Simulation summary

Crystal, Space group, System, expt., Theory, Remark, Result
Na3Cl2Br, I4/mmm, "(110) surface, 5.7 Å film", -, r²SCAN+D3(BJ), -, electron affinity 1.35 eV
thortveitite-type indium germanate, -, -, band gap 4.43 eV, mBJ, -, calculated widest gap near the Fermi level 3.965 eV; calculated gap between filled and empty levels 3.965 eV
AgBiO2, C2/m, "(010) surface, 3.5 Å film", -, DFT (LDA), -, electron affinity 3.29 eV
antimony trisulfide, -, "Cd on the Sb site (Cd_Sb) (5-fold site) in a sheet, 12.5% Cd", -, DFT-PBE, doubtful, work function 5.46 eV
ordered Li2CdSi0.5Ge0.5O4, Pm, -, -, DFT (LDA), doubtful, hole mass (harmonic mean over directions) 1.874 m_e
Ti8C5, R-3m, -, "a = 6.115, c = 14.9 Å (trigonal ordered)", DFT (r2SCAN), -, lattice constant a 6.120 Å; lattice constant c 14.85 Å
Ru2FeSn, Fm-3m, "neutral Fe-on-Sn antisite, 32-atom cell, from the pure elements", -, DFT-PBEsol, -, formation energy 1.13 eV
ordered Mg0.5Cd0.5Cl2, C2/m, "free-standing 2D crystal, 3 layers", -, PBE+D3(BJ), -, ionization potential 7.87 eV
Ge5Si7, R3, "P on the Ge site (P_Ge) (site 5 of 5), 1 in 10", -, DFT-PBEsol, -, calculated gap between filled and empty levels 0.000 eV
Ta3CN2, Amm2, "(010) surface, 9.2 Å film", -, DFT-PBEsol, -, work function 4.49 eV
SnPtSSe3, Pm, "neutral O interstitial (O_i), 24-atom cell, from the pure elements", -, rev-vdW-DF2, -, formation energy -0.87 eV
Ni3Sn3Bi, Cm, -, -, DFT-PBEsol, -, calculated band gap 0.00 eV